Simulation summary

At the r2SCAN+U level, strontium manganite [P6$_{3}$mc] shows an E$_{form}$ of -2.5 eV atom⁻¹. At the DFT (r2SCAN) level, beta-iron tetraphosphide shows an E$_{form}$ of -0.4 eV atom⁻¹. According to HSE06+D3, ordered Hg$_{0.8}$Cd$_{0.2}$O [C2] has an E$_{form}$ of -0.4 eV atom⁻¹. At the DFT (r2SCAN) level, CdSnTe$_{4}$Tl$_{2}$ [I-42m] shows an E$_{form}$ of -0.4 eV atom⁻¹. At the DFT (r2SCAN) level, Be$_{18}$Co$_{2}$Cr$_{2}$Mo [Fd-3m] shows an E$_{form}$ of -0.1 eV atom⁻¹. At the DFT (r2SCAN) level, BF$_{6}$Y [I-4] shows an E$_{form}$ of -3.7 eV atom⁻¹. According to DFT (r2SCAN), Ba$_{2}$BiO$_{6}$Ta [I4/m] has an E$_{form}$ of -2.8 eV atom⁻¹. According to DFT (r2SCAN), SrFe2O4 [P-31m] has an E$_{form}$ of -2.1 eV atom⁻¹. According to HSEsol, BrCl$_{3}$Mo [Immm] has an E$_{form}$ of -0.9 eV atom⁻¹. According to r2SCAN+rVV10, BaBeSi$_{2}$Te$_{6}$ [I4/mcm] has an E$_{form}$ of -0.6 eV atom⁻¹. According to DFT (r2SCAN), Ti3Ge [I-4] has an E$_{form}$ of -0.5 eV atom⁻¹. At the r2SCAN+rVV10 level, CuMnSeI [P4/nmm] shows an E$_{form}$ of -0.5 eV atom⁻¹. According to DFT (PBE), MnNiSi [P-62m] has an E$_{form}$ of -0.4 eV atom⁻¹. According to hybrid DFT (HSE06), Ba$_{2}$FeO$_{3}$ [Immm] has an E$_{form}$ of -2.3 eV atom⁻¹. According to hybrid DFT (HSE06), Ca2CrO3 [Immm] has an E$_{form}$ of -2.6 eV atom⁻¹. At the DFT (r2SCAN) level, GaNV$_{2}$ [P6$_{3}$/mmc] (spin-restricted) shows an E$_{form}$ of -0.9 eV atom⁻¹. At the hybrid DFT (HSE06) level, Lu2Hf4O11 [Cm] shows an E$_{form}$ of -3.7 eV atom⁻¹. At the r2SCAN+rVV10 level, Pr2TlSb4 [P-4m2] shows an E$_{form}$ of -0.8 eV atom⁻¹. According to DFT (r2SCAN), La2BCO2 [I4mm] has an E$_{form}$ of -1.7 eV atom⁻¹. At the DFT (r2SCAN) level, InNaS$_{4}$Sn [Pmma] shows an E$_{form}$ of -0.8 eV atom⁻¹. At the PBE0 level, barium fluoride [P4/nmm] shows an E$_{form}$ of -4.0 eV atom⁻¹. In experiments on BaF2 (Fm-3m), the formation enthalpy is -286.9 kcal/mol (single crystal, 298 K). According to DFT (PBE), KB2F7 [C2] has an E$_{form}$ of -2.9 eV atom⁻¹. At the HSEsol level, Ag$_{4}$MgSnTe$_{4}$ [P4mm] shows an E$_{form}$ of -0.3 eV atom⁻¹. According to DFT (r2SCAN), CK$_{4}$O$_{3}$Te$_{2}$ [Pmmn] has an E$_{form}$ of -1.5 eV atom⁻¹.